[HSE06 on r2SCAN geometries] amorphous InGaZnO₄ cooled from the melt at 3 K/ps, H atom (neighbours In at 1.85 Å (which has 5 O), In at 2.04 Å (5 O); nearest O at 2.44 and 2.69 Å) at an O vacancy holding one H (charge +1; as H on metal; the missing O was bonded to 3 In; nearest metals In at 1.9 Å, In at 2.2 Å, In at 2.3 Å, Ga at 2.9 Å and Ga at 3.5 Å) (remark: such values missed their lab check, which had only other elements; a learned potential made the glass): NQCC C_Q for ²H = 0.060 MHz, electric field gradient asymmetry parameter = 0.22